Calculated properties

crystal; space group; case; method; remark; result
step from cyclo[CH(O)CHCHCH₂CHCH]* and O* (initial state) to cyclo[CH(O)CHCHCHCHCH]* and OH* (final state) on the Rh(100) facet; -; -; harmonic transition-state theory on rev-vdW-DF2; this method missed its lab check on barriers; "log10 k_fwd (s⁻¹ per site, unit coverages) at 200 °C 3.3; log10 k_fwd (s⁻¹ per site, unit coverages) at 300 °C 5.0; log10 k_fwd (s⁻¹ per site, unit coverages) at 400 °C 6.1"
gallium monoarsenide; No. 216; ordered alloy formed by replacing 1 out of every 8 Ga atoms with Mn, neutral Ga₇MnAs₈ supercell, space group F4̄3m, (111)[112̄] shear, all other stress components relaxed; HSE06 on r²SCAN geometries; "not checked against measurements; a rough estimate, from a coarse k-mesh; earlier instabilities weren't tested"; theoretical shear strength estimated at the r2SCAN peak-stress strain 5.78 GPa
BCl3 adsorbed on bare tetragonal W2N(001), of the β-Mo2N type; -; coverage 0.68 per nm², intact; rev-vdW-DF2; the surface is metastable, as it has a lower form; shortest B_ads–W_surf bond distance 2.29 Å
amorphous In-Ga-Zn-O (In:Ga:Zn = 4:1:1); -; "H on metal at an O vacancy holding one H (charge -1; with two electrons trapped on metals)"; HSE06 on r²SCAN geometries; "such values missed their lab check, which had only other elements; a learned potential made the glass; most sites may ionize in a larger cell; some sites aren't minima in HSE06; some sites include a lasting rearrangement of the glass; most sites are probably less stable than at charge +1"; "magnitude of the ²H quadrupole coupling constant C_Q (e²qQ/h), mean of 4 sites bonded to 3 In 0.042 MHz; mean magnitude of the nuclear quadrupole coupling constant C_Q of ²H over the 3 sites bonded to 1 In and 1 Ga 0.082 MHz; mean magnitude of the nuclear quadrupole coupling constant C_Q of ²H over the 4 sites bonded to 1 In and 1 Zn 0.068 MHz"
interstitially incorporated Co in amorphous GeS₂; -; EF halfway between the valence and conduction band edges; DD-PBE0 on r²SCAN geometries; "not checked against measurements; a learned potential made the glass; the guest binds to a flaw of the glass in some cells"; q of the most stable charge state 0.00 e
gold dialuminide; No. 225; Brᵢ migration; r²SCAN+rVV10 on rescaled r²SCAN geometries; "not checked against measurements; the lowest interstitial has a host atom off its site, which may take a high barrier to reach; in the undisturbed crystal it would dissolve less, bind to vacancies much more strongly and perhaps move faster; the barrier differs much at the rougher settings that chose the path; reaching this path from the most stable site may cost more"; "migration barrier for 3D diffusion without ZPE correction 0.77 eV; activation energy for three-dimensional migration including r2SCAN zero-point energy 0.77 eV"
V_O–H complex near the a-HfO₂/1L-MoS₂ interface; -; 1.1 angstroms inside the HfO₂ (amorphous) from interface 1; HISS; "one site in one model; one charge is only metastable; the passivant doesn't stay bonded at the defect; includes a wider rearrangement of the stack; a broken-symmetry spin state; the same calculation in HSE06 missed its lab check"; trap energy above the valence band of 1L MoS₂, +1/0 transition 2.95 eV
pristine Mo(110) slab; -; "band of the antisymmetric N-C stretch of CH3 bonded to N (mixed with the rock of CH3 bonded to N; one mode per cell) at the reacting site before the step NMe2* + H* → HNMe2 (earlier: HNMe2 dissociates at a bond to H), in-plane cell area of 1.1 nm²"; r²SCAN+rVV10; -; "mean bond distance of the stretching bonds 1.469 Å; Cartesian harmonic force constant k coupling the two atoms along their bond 17.6 eV/Å²; proportion of the band due to the named motion 61 %"
Si(OSiH₃)(OH)₂–CH₃ + NH₂O⁻(aq) (Si–C cleavage, low-k SiCOH cluster model); -; 3 additional explicit H₂O, etchant at 1 mol L⁻¹, associative reaction path; r²SCAN-D4/SMD//B3LYP-D4; "this method missed its lab check; B3LYP-D4 and ωB97M-V disagree, so the saddle may be misplaced"; "overall free-energy barrier ΔG‡ (25 °C, largest climb from the reactants or any earlier minimum) 148.8 kJ/mol; log10 of the per-bond transition state theory rate in s⁻¹ at 25 °C in 1 M etchant -13.3"
wet-etch step in which aqueous F⁻ breaks the Ge-N bond of GeF₃-NHGe(OH)₃ (a surface cluster model of surface-oxidized germanium nitride); -; 3 additional explicit H₂O, etchant at 1 mol L⁻¹, associative reaction path; ωB97M-V/SMD//B3LYP-D4; this method missed its lab check; "overall free-energy barrier ΔG‡ (25 °C, largest climb from the reactants or any earlier minimum) 48.9 kJ/mol; log10 of the per-bond transition state theory rate in s⁻¹ at 25 °C in 1 M etchant 4.2"
surface reaction SiH₃CH₃* → SiH₂CH₃* + H* on the silicon-terminated (111) face of C54-phase TiSi₂ at an initial C₆H₆ coverage of 1.7 per nm²; -; in-plane cell area 1.82 nm²; optB88-vdW//rev-vdW-DF2; "the same calculation in rev-vdW-DF2 missed its lab check on clean surfaces' barriers; any barrier to entering the layer is left out"; transition-state level on the energy profile, with the gas-phase reactant as zero -0.42 eV
amorphous phase of GeO₂; -; reaction Ge-O + CH3OH → Ge-OCH3 + H-O of one molecule with one Ge-O bond, product state, one 1.77 Å Ge–O bond chosen for a low-energy product, attacked Ge bonded to 4 O, leaving O bonded to 2 Ge at 111° to the reacting bond; r²SCAN+rVV10; "a learned potential made the glass; other bonds change too; the attacked bond doesn't fully break"; "atoms-in-molecules (AIM) charge on the Ge undergoing attack 2.52 e; partial charge (Bader) on the leaving O -1.27 e; atoms-in-molecules (AIM) net charge of the molecule's oxygen -1.17 e; Bader charge q(H) of the transferred atom 0.67 e"
Ta; Im-3m; Hf on Ta's site; RPBE; the same calculation in PBEsol missed its lab check; principal value of the isotropic elastic dipole tensor, P (positive = expansive) 4.3 eV
aqueous AlCl₂(H₂O)-OAl(OH)₂(H₂O) + H₂O₂ reaction (Al–O cleaved, etchant O–O bond preserved, Al₂O₃ cluster model); -; 3 additional explicit water molecules, 1 M etchant, alternative to the lowest pathway found, incoming group binds to the metal first; ωB97M-V/SMD//B3LYP-D4; "this method missed its lab check; the metal has fewer neighbors than in many solids, so may react far more easily than its film; the metal may hold too few waters; ωB97M-V's barriers on metals are below measured ones; forms with a further bridge, which can be much lower, were left out"; overall free-energy barrier ΔG‡ (25 °C, largest climb from the reactants or any earlier minimum) 60.7 kJ/mol
amorphous In-Ga-Zn-O (In:Ga:Zn = 5:1:6); -; "O atom (bonded to 1 In and 3 Zn; 3.11 Å from the defect) at an O vacancy (charge +2; the missing O was bonded to 2 In and 2 Zn; nearest metals In at 2.2 Å, Zn at 2.5 Å, Zn at 2.5 Å, Zn at 2.9 Å and Zn at 3.2 Å)"; DFT (r2SCAN); "not checked against measurements; a learned potential made the glass; includes a lasting rearrangement of the glass; without the cell's charged background, about 0.2 eV higher per unit of positive charge; with the core hole its sign may differ"; "O 1s binding energy shift without final-state effects, relative to the O average in the defect-free film -0.17 eV; initial-state O 1s core-level shift (CLS) from the same atom's binding energy in the pristine structure 0.09 eV"
a-GaZnO (Ga:Zn = 1:1); -; "Ga atom (bonded to 4 O; 3.14 Å from the defect) at interstitial H (charge -1; as H on metal; nearest metals Zn at 1.7 Å, Zn at 1.8 Å, Ga at 3.0 Å, Ga at 3.1 Å and Ga at 3.1 Å)"; LAK on r²SCAN geometries; "such values missed their lab check; a learned potential made the glass; usually not the lowest form at this charge; the sign means little, as η is near 1"; ⁷¹Ga C_Q -18.8 MHz
pristine Ir(111) slab; -; "band of the symmetric Ir-C stretch of C bonded to three Ir and O (mixed with the skeletal bend at Ir bonded to C and 9 Ir; skeletal bend at Ir bonded to C, Co and 9 Ir; one mode per cell) at the reacting site after the step CoCp(CO)2 → Co(C5H5)(CO)* + CO*, in-plane cell area of 1.0 nm²"; rev-vdW-DF2; the product may have lower forms; mean bond distance of the stretching bonds 2.115 Å
hydroxyl-terminated α-Al₂O₃(0001) (15.3 μ-OH/nm²); -; "band of the wag of CH2 bonded to C and Zn (mixed with the rock of CH3 bonded to C; one mode per cell) at the reacting site after the step O-SiMe3* + ZnEt2 → O-ZnEt* + SiMe3Et (earlier: SiMe3(NMe2) binds at O-H and loses NMe2 as HNMe2), in-plane cell area of 1.4 nm²"; r²SCAN+rVV10; "such values missed their lab check in r2SCAN+rVV10; the product may have lower forms"; "wave number (harmonic) 1193 cm⁻¹; harmonic frequency with H replaced by D 995 cm⁻¹"
α-quartz SiO2(0001) with 9.7 geminal silanols per nm²; -; "etch step (*O)SiF3 + SF4(g) → *OSF3 + SiF4(g) (SF4 breaking the last Si-O back bond; once the site has reacted with 1 HF), 1.44 nm² cell"; transition-state theory on r²SCAN+rVV10; "this method missed its lab check on barriers; the saddle may be that of another motion"; "decadic logarithm of the barrier-crossing frequency per vacant site in s⁻¹ from the gas at 1 Torr and 25 °C -19.3; decadic logarithm of the barrier-crossing frequency per vacant site in s⁻¹ from the gas at 1 Torr and 250 °C -10.8; decadic logarithm of the barrier-crossing frequency per vacant site in s⁻¹ from the gas at 1 Torr and 600 °C -6.0; log₁₀ k at 25 °C from an intermediate, k in s⁻¹ -12.4; log₁₀ k at 250 °C from an intermediate, k in s⁻¹ -1.3; log₁₀ k at 600 °C from an intermediate, k in s⁻¹ 4.6"
aluminium nitride; -; Ge_Al-S_N, charge -1, spin 1/2, about Cs symmetry, nucleus: Ge with 2 N at 2.00 Å, 1 S at 2.52 Å and 2 Al at 2.58 Å, part of the defect and with the most spin; hybrid DFT (HSE06); -; "⁷³Ge quadrupolar coupling constant 67.5 MHz; η 0.30; integrated spin magnetization in the atom's Voronoi volume 0.412 electrons; s-projected spin magnetization within the atom's PAW sphere 0.029 electrons; atomic p spin population ρp (PAW sphere) 0.254 electrons; d-orbital spin population in the atom's PAW sphere 0.005 electrons"
a Si dangling bond (backed by three O) with As in place of the Si near the interface of SiO2 on Si(110); -; 4.3 Å into the amorphous SiO2 from interface 2; DFT (r2SCAN); "one site in one model; not checked against measurements"; passivation reaction energy (negative if exothermic) exchanging atoms with grey As and Si (Fermi level at mid-gap of Si) 2.02 eV
XeF₂ on bare tetragonal rutile TiO₂(110); -; molecular adsorption, coverage 0.87 nm⁻²; RPBE-D3//r²SCAN+rVV10; "not checked against measurements; depends on the slab's thickness; at best metastable, as a reacted form is lower in r2SCAN+rVV10"; adsorption energy (negative if bound) -0.62 eV
inward transport of N at the Si-terminated hexagonal MoSi₂(101̄1) surface; -; N overlayer of areal density 5.6 nm⁻² (4 atoms per cell), most weakly held atom penetrating from its optimal site on the surface to its optimal site no more than 2.15 Å beneath it, remainder left adsorbed; rev-vdW-DF2; "not checked against measurements; the layer reconstructs the surface, and other reconstructions may be lower; metastable, as a structure with another adatom moved lies lower; a whole plane shifted sideways, so it may depend on the slab's size; a lower route may have been missed; the saddle leads to a state with another adatom moved"; "overall activation energy (no ZPE) 1.45 eV; ΔE_ZPE (transition state minus initial state) -0.01 eV; rate prefactor ν at 300 °C 6.8e+12 s⁻¹"
polar orthorhombic (Pca21) Hf0.25Zr0.75O2 with Sr on 3.12% of the cation sites and compensating vacancies on 1.56% of the O sites; -; stress-free, one quasi-random Zr24Hf7SrO63 cell, uniform polarization reversal with oxygen crossing the cation planes, through Pbcm; r²SCAN+rVV10; "this method missed its lab check; real films switch at far lower fields"; "forward intrinsic coercive field (maximum-slope estimate from the switching path) 15.1 MV/cm; intrinsic switching field from the maximum slope of the energy path, backward 15.3 MV/cm"
Nb(CH₃)₃Cl₂_ad → Nb(CH₃)₂Cl₂_ad + CH₃_ad on I-precovered NbSi₂(101̄2) (Si-term., 5.2 I_ad/nm²); -; in-plane cell area 1.53 nm²; RPBE//rev-vdW-DF2; the layer rearranges into a higher form than its reference, and a lower one may exist; transition-state level on the energy profile, with the gas-phase reactant as zero 4.32 eV
oxygen vacancy with incorporated fluorine near the interface between amorphous La₂O₃ and the amorphous SiO₂ beneath it; -; 6.1 angstroms inside the La₂O₃ (amorphous) from interface 1; hybrid DFT (HSE06); "one site in one model; includes a wider rearrangement of the stack; not checked against measurements"; binding energy relative to interstitial F 5.2 Å into amorphous La₂O₃, bound positive, Fermi level at the amorphous La₂O₃ conduction band edge -1.94 eV
dipalladium silicide; No. 189; unsupported (0001) film with a thickness of 1.25 nm, made, 7 atomic layers, both surfaces Pd/Si-terminated and cleaved 1.75 Å above the next Pd/Si layer; DFT (r2SCAN); -; density of states at the Fermi level 0.104 states/(eV atom)
tin(IV) oxide; No. 136; rutile-type structure, shear on (001) along [010], other stresses relaxed; DFT (r2SCAN); -; lowest phonon frequency on a small supercell's q-grid at shear strain γ = 35% (zone-center acoustic modes omitted, negative for an unstable mode) 2.43 THz
(001) facet of CuCl₂; -; reaction Cu* + 2 Cl* + CH3COOH(g) → Cu vacancy + CuCl(CH3COO)(g) + HCl(g) at a top Cu atom (originally bonded to 4 Cl), surface area of 1.67 nm² per cell; HSE06-D3(BJ)//r²SCAN+rVV10; "r2SCAN+rVV10 missed its lab check on which materials etch; a lower magnetic state may exist; its electronic state is in doubt"; overall reaction energy per removed atom 3.68 eV
cubic Y2O3; Ia-3; Ge on Y's site next to N on O's site, charge +1, spin 1/2, on the Y site with 6 O at a mean 2.28 Å, about C1 symmetry, nucleus: Y with 5 O at 2.18 to 2.34 Å and 1 N at 2.61 Å, 2.61 Å from the atom with the most spin; DD-PBE0 on HSE06 geometries; the isotropic part lacks core polarization; "isotropic part of the ⁸⁹Y hyperfine tensor -3.54 MHz; Y-89 axial HFCC b (A∥ = a_iso + 2b) -2.53 MHz"
H₃PO₄-mediated Si–N bond hydrolysis in SiF₃–NHSi(CH₃)₃ (SiCN cluster model) in water; -; 3 additional explicit H₂O, etchant at 1 mol L⁻¹, associative reaction path; ωB97M-V/SMD//B3LYP-D4; "this method missed its lab check; ωB97M-V's Si-N barriers are far below those from measured etch rates"; "overall free-energy barrier ΔG‡ (25 °C, largest climb from the reactants or any earlier minimum) 60.3 kJ/mol; log10 of the per-bond transition state theory rate in s⁻¹ at 25 °C in 1 M etchant 2.2"
4H-carborundum; -; Y_Si, k configuration on the Si sublattice, M(q = +1) = 0 μ_B, M(q = 0) = 1 μ_B; DFT (r2SCAN); "the spin is unsure; may be a broken-symmetry spin state; one charge would lose its carrier to a band; such values missed their lab check"; "E(q = +1, Req of q = 0) − E(q = +1, Req of q = +1) 0.22 eV; Huang–Rhys S of the final charge state +1 after a vertical transition at the geometry of charge state 0 5.0; effective mode energy in charge state +1, one-dimensional +1/0 configuration coordinate 31 meV; E(q = 0, Req of q = +1) − E(q = 0, Req of q = 0) 0.27 eV; Huang–Rhys S of the final charge state 0 after a vertical transition at the geometry of charge state +1 6.4; effective mode energy in charge state 0, one-dimensional +1/0 configuration coordinate 31 meV"